compound & space group & theory & magnetic moment [μB/atom] \\
\hline
hexagonal MgIr3B4 & P6_3/m & r²SCAN & 0.00 \\
cubic Ba3BiN & Pm-3m & r2SCAN+rVV10 & 0.00 \\